First-principles data

Y$_{2}$Sc$_{5}$N$_{7}$ (space group C2/m, No. 12) / PET-MAD-S 1.6 (machine-learned potential) (remark: without LO-TO splitting) / top zone-centre optical mode 609 cm⁻¹
W$_{5}$RuPt$_{4}$ (space group P4/mmm, No. 123), (101) face, slab thickness = 10.8 Å / r2SCAN meta-GGA / γ$_{surf}$ 3.01 J/m^2
uranium dialuminide (space group Fd$\bar{3}$m, No. 227), $\mathrm{Sc_{U}}$, sublattice concentration 1/8 / DFT (PBEsol) / mean density of states in a window of roughly ±0.4 eV centred on E$_{F}$ 1.712 states/eV per atom / spin polarization P close to the Fermi level 41.38 % / net magnetic moment of the simulation cell (spin only) 15.84 Bohr magnetons / maximum spin magnetic moment on a single atom 1.909 Bohr magnetons
CsKCuBrCl6 (space group I-4m2) / TM / CBM effective mass 0.29 m_0
Al$_{5}$AsSb$_{4}$ (space group Imm2, No. 44) / HSE06 hybrid DFT / calculated largest E$_{g}$ near the Fermi energy 1.570 eV / calculated occupied-unoccupied gap 1.570 eV
Ge$_{4}$Sn (space group C2/m, No. 12) / r2SCAN meta-GGA / volume 25.1 A^3/atom
ZnIn2S4 (space group P-42m) / BLYP (remark: doubtful: it includes the strain energy of another functional's geometry) / heat of formation -0.62 eV atom⁻¹
TiTa$_{2}$NbC$_{4}$ (space group R3m, No. 160), $\mathrm{Ti_{Ta}}^{0}$ (site 2 of 2), 32 atoms per supercell, pure elements as reference / LAK (remark: doubtful: it includes the strain energy of another functional's geometry) / E$_{form}$ -1.02 eV
CaRh$_{6}$As$_{4}$ (space group P$\bar{6}$m2, No. 187), $\mathrm{Va_{As}}^{0}$ (6-fold site), 33 atoms per supercell, pure elements as reference / DFT (PBEsol) / E$_{form}$ 2.90 eV
Li$_{4}$Pt$_{3}$Si (space group R32, No. 155), $\mathrm{As_{Si}}$, sublattice concentration 1/4 / SevenNet-l3i5 (machine-learned potential) / ΔE$_{sub}$ 1.02 eV
Ti$_{5}$Se$_{4}$ (space group I4/m, No. 87) / r2SCAN meta-GGA / unit cell dimension a 9.680 Å / lattice parameter c 3.496 Å / density 5.630 g/cm^3 / mean nearest-neighbour distance 2.599 Å / minimum nearest-neighbour distance 2.589 Å
WRh$_{3}$ (space group P6$_{3}$/mmc, No. 194), $\mathrm{Ga_{W}}$, 25% Ga doping / DFT (PBEsol) / mean density of states in a window of roughly ±0.4 eV centred on E$_{F}$ 0.754 states/eV per atom
Ti3Au5 (space group P4/mmm), (110) surface, 9.6 Å film / r2SCAN meta-GGA (remark: doubtful) / mean nearest-neighbour distance 2.755 Å / slab thickness between the outermost nuclei 7.756 Å / minimum nearest-neighbour distance 2.708 Å
CaNi2Ga (space group P63/mmc), (10-10) surface, 7.1 Å film / MACE-MPA-0 (machine-learned potential) / γ$_{surf}$ 1.39 J/m^2
CoPd$_{6}$Zn (space group P4/mmm, No. 123), $\mathrm{O_{i}}^{0}$, 32 atoms per supercell, pure elements as reference / r²SCAN+rVV10 (remark: doubtful: it includes the strain energy of another functional's geometry) / E$_{form}$ 0.30 eV
Nb$_{3}$Mo$_{3}$CN$_{5}$ (space group P3m1, No. 156), $\mathrm{Va_{N}}^{0}$ (site 5 of 5), 48-atom host supercell / DFT (PBEsol) / mean density of states in a window of roughly ±0.4 eV centred on E$_{F}$ 0.486 states/eV per atom
Ti4Nb4Zn (space group I4/mmm), neutral Zn-on-Nb antisite, 27-atom cell / vdW-DF3-opt2 / mean density of states in a window of roughly ±0.4 eV centred on E$_{F}$ 1.205 states/eV per atom
Fe$_{4}$IrCoSi$_{2}$ (space group P$\bar{4}$m2, No. 115), $\mathrm{Va_{Ir}}^{0}$, 32 atoms per supercell, pure elements as reference / r2SCAN meta-GGA / E$_{form}$ 2.07 eV
Ru$_{3}$ZnSi$_{2}$ (space group P4/mmm, No. 123), (110) face, slab thickness = 8.2 Å / r2SCAN meta-GGA / γ$_{surf}$ 2.04 J/m^2
TiSnS$_{2}$Se$_{2}$ (space group Imm2, No. 44), $\mathrm{In_{Ti}}$, sublattice concentration 1/6 / DFT (PBEsol) / mean density of states in a window of roughly ±0.4 eV centred on E$_{F}$ 0.310 states/eV per atom
CdHgZn$_{2}$S$_{4}$ (space group Pm, No. 6), $\mathrm{Al_{Cd}}$, sublattice concentration 1/4 / HSE06 hybrid DFT / calculated largest E$_{g}$ near the Fermi energy 1.806 eV / calculated occupied-unoccupied gap 0.000 eV
(010)-oriented Na2US3 surface (space group #12), 17.8 Å thick / rVV10 (remark: doubtful: it includes the strain energy of another functional's geometry) / γ$_{surf}$ 1.18 J/m^2
A15 Ta3Au (space group Pm-3n), Co substituting for Au, 1 in 8 / r2SCAN meta-GGA / ΔE$_{sub}$ 0.05 eV
Mg$_{2}$In$_{3}$MnS$_{8}$ (space group R$\bar{3}$m, No. 166), $\mathrm{Va_{Mg}}^{0}$, 28-atom host supercell / r2SCAN meta-GGA / average outward movement of the atoms coordinating the defect site 0.011 Å / maximum displacement of a host atom from its unrelaxed position 0.121 Å
TiRhCoSn (space group F-43m), (110) surface, 6.5 Å film / rVV10 (remark: not the ground state; doubtful: it includes the strain energy of another functional's geometry) / γ$_{surf}$ 1.47 J/m^2
Hf$_{3}$N$_{2}$O$_{3}$ (space group Cm, No. 8), $\mathrm{Se_{N}}$ (site 1 of 4), sublattice concentration 1/8 / TM / net magnetic moment of the simulation cell (spin only) 0.999 Bohr magnetons / maximum spin magnetic moment on a single atom 0.148 Bohr magnetons
Ca$_{5}$Pb$_{3}$ (space group P6$_{3}$/mcm, No. 193), $\mathrm{Ag_{Pb}}$, sublattice concentration 1/12 / HSE06 hybrid DFT / mean density of states in a window of roughly ±0.4 eV centred on E$_{F}$ 0.370 states/eV per atom
In$_{8}$P$_{5}$As$_{3}$ (space group Cm, No. 8), $\mathrm{Ga_{In}}$ (site 4 of 6), 12.5% Ga doping / HSE06 hybrid DFT / unit cell dimension a 11.82 Å / lattice constant b 8.370 Å / lattice parameter c 10.26 Å / average bond length at the dopant site (4 nearest neighbors) 2.411 Å / relative change in mean atomic volume -2.862 %
RbHg$_{2}$F$_{5}$ (space group Immm, No. 71), $\mathrm{Ga_{Hg}}$, sublattice concentration 1/10 / HSE06 hybrid DFT / calculated largest E$_{g}$ near the Fermi energy 3.065 eV / calculated occupied-unoccupied gap 0.000 eV
Rh5PtNi2 (space group Cm) / r2SCAN meta-GGA / average bond length from Rh to its 12 closest atoms 2.661 Å
NaAlSe2 (space group I-42d), (110) surface, 11.7 Å film / DFT (PBEsol) / ionisation energy 5.64 eV
K$_{3}$LaBr$_{6}$ (space group R$\bar{3}$, No. 148) / DFT (PBEsol) / heat of formation -1.97 eV atom⁻¹